Compound & Theory & Remark & Result \\
\hline
substitutional Ag at a lattice site 2.0 Å below the ferromagnetic Ni(111) surface & BEEF-vdW on rescaled rev-vdW-DF2 geometries & the same calculation in rev-vdW-DF2 missed its lab check on pure metals & formation energy of substitutional Ag on the Ni site, referenced to solid Ag and ferromagnetic solid Ni 1.24 eV; E_seg (vs. equivalent site 4.0 Å deep, negative when this site is preferred) 0.01 eV \\
Ti5Si3(0001) slab with one In atom substituted at the Si site 2.6 Å below its Si/Ti-terminated surface & r²SCAN+rVV10 on rescaled rev-vdW-DF2 geometries & the same calculation in rev-vdW-DF2 missed its lab check on pure metals; the slab may have a lower magnetic state & ΔE_sub (In from InH3(g) − 3/2 H2(g), Si to Si(s)) 0.07 eV \\
single niobium solute atom on a substitutional site 0.7 Å below the (10-10) surface of ruthenium & BEEF-vdW on rescaled rev-vdW-DF2 geometries & the same calculation in rev-vdW-DF2 missed its lab check on pure metals & E_f(Nb_Ru) with respect to solid Nb and Ru -1.01 eV; E_seg (vs. equivalent site 4.6 Å deep, negative when this site is preferred) -0.38 eV \\
Ru in place of one Ti atom 2.2 Å below the TiN(100) surface & RPBE on rescaled rev-vdW-DF2 geometries & the same calculation in rev-vdW-DF2 missed its lab check on pure metals & E_f(Ru_Ti) with respect to solid Ru and Ti 4.60 eV; E_seg (vs. equivalent site 4.2 Å deep, negative when this site is preferred) -0.49 eV \\